{"compound": "Au4PtBa8", "space_group": "R-3m", "method": "DFT-r2SCAN", "energy of formation [eV/atom]": -0.65}
{"compound": "Ag3Mg5", "space_group": "I4/mmm", "method": "DFT-r2SCAN", "energy of formation [eV/atom]": -0.15}
{"compound": "Pt12Mg3Sc", "space_group": "P4/mmm", "method": "DFT-r2SCAN", "energy of formation [eV/atom]": -0.75}
{"compound": "Ta2Ti3B6", "space_group": "Cmmm", "method": "DFT-r2SCAN", "energy of formation [eV/atom]": -0.96}
{"compound": "MnNiZnO4", "space_group": "P4122", "method": "r2SCAN+U", "energy of formation [eV/atom]": -1.71}
{"compound": "Mo3ThK2O12", "space_group": "C2/c", "method": "DFT-r2SCAN", "energy of formation [eV/atom]": -2.51}
{"compound": "Hf3Fe2Zn3", "space_group": "P-62m", "method": "DFT-r2SCAN", "energy of formation [eV/atom]": -0.12}
{"compound": "C2H2AgN3", "space_group": "P-1", "method": "r2SCAN+rVV10", "energy of formation [eV/atom]": 0.12}
{"compound": "C8H12F6N3P", "space_group": "P-1", "method": "r2SCAN+rVV10", "energy of formation [eV/atom]": -0.77}
{"compound": "CuRh2O6", "space_group": "P42/mnm", "method": "r2SCAN+U", "energy of formation [eV/atom]": -0.80}
{"compound": "Rh2BaGe2", "space_group": "P21/c", "method": "DFT-r2SCAN", "energy of formation [eV/atom]": -0.81}
{"compound": "Pu2TlRb3Se6", "space_group": "C2/m", "method": "r2SCAN+rVV10", "energy of formation [eV/atom]": -1.46}